Calculated properties

formula; system; functional; electron affinity [eV]
GeSb2Te4; two-dimensional crystal, uniaxial Δa/a_0 = +1%, with a the shortest lattice vector; PBEsol+SOC; 4.52
Zr3TiS8; two-dimensional crystal; HSE06; 5.33